Calculated properties

La2Y3ScTe6 (P-1), point defect La_{i}^0, 36-atom cell, from the pure elements / DFT-LDA (remark: doubtful: it includes the strain energy of another functional's geometry) / ΔEf: 0.9 eV
MgYSn2 (I-42m), point defect V_{Mg}^0, 32-atom cell, from the pure elements / r²SCAN+rVV10 / ΔEf: 1.4 eV
HfTaSe2Te2 (P-1), neutral Te vacancy (next to 1 Hf and 2 Ta), 24-atom cell, from the pure elements / optPBE-vdW (remark: doubtful: it includes the strain energy of another functional's geometry) / ΔEf: 2.2 eV
Nb2Pd9Zn (P4/mmm), point defect V_{Pd}^0 (site 2 of 4), 24-atom cell, from the pure elements / BEEF-vdW (remark: doubtful: it includes the strain energy of another functional's geometry) / ΔEf: 1.9 eV